Simulation summary

When the (110) surface of Pb4SnS5 (I4/m) (6.6 Å film) is calculated with r2SCAN meta-GGA, the surface energy is 0.31 J/m². We ran HSE06 hybrid DFT on I on the Te site (site 1 of 2) in SnTe₂ (P6₃mc, #186) (1 in 16) and found that its density of states within about 0.4 eV of the Fermi level is 0.251 states/eV per atom. When a (101̄0)-oriented surface of Mg₆AuBi₂ (P6̄2m, #189) (6.6 Å film) is calculated with r2SCAN+SOC (remark: doubtful: it includes the strain energy of another functional's geometry), the surface energy is 0.51 J/m². When RbFeO₆I (P312, #149) is calculated with r2SCAN meta-GGA (remark: doubtful), the hole mass (harmonic mean over directions) is 3.538 m_e. We ran DFT (PBEsol) on a (010)-oriented surface of AuAg₃ (C2/m, #12) (7.2 Å film) and found that its work function is 4.50 eV. We ran r2SCAN meta-GGA on In substituting for Ge in BaMgAgGe2 (I-4m2) (1 in 18) and found that its density of states within about 0.4 eV of the Fermi level is 0.269 states/eV per atom. We ran HSE12s on Hf₃ZrCo₄Ni₄In₄ (P4̄3m, #215) and found that its density of states within about 0.4 eV of the Fermi level is 0.197 states/eV per atom, its spin polarisation near the Fermi level is 35.27 %, its largest spin moment on one atom is 1.873 μB and its energy of mixing from HfCoNiIn and ZrCoNiIn in the F-43m structure is 0.165 meV/atom. We ran MACE-MPA-0 (machine-learned potential) on Ti on the Si site in beta1-Ni₃Si (1 in 8) and found that its substitution energy is -0.01 eV. When a neutral Si-on-C antisite defect (site 2 of 4) in Ti₃Ta₄SiC₄ (P3m1, #156) (48-atom cell, from the pure elements) is calculated with PET-MAD-S 1.6 (machine-learned potential), the formation energy is 3.56 eV. We ran optB88-vdW on ZrNbMo (Imma) and found that its density of states within about 0.4 eV of the Fermi level is 1.053 states/eV per atom. We ran r2SCAN meta-GGA on K2AcBiTe4 (P2/m) and found that its lattice constant a is 8.162 Å, its lattice constant b is 4.719 Å, its lattice constant c is 8.674 Å, its density is 5.366 g/cm³, its mean distance to the nearest neighbour is 3.312 Å and its β of the conventional cell is 108.4 °. We ran rVV10 on a neutral O-site vacancy (next to 1 U) in USb₂O₆ (C2/m, #12) (36-atom cell) and found that its net spin moment of the cell is 2 μB.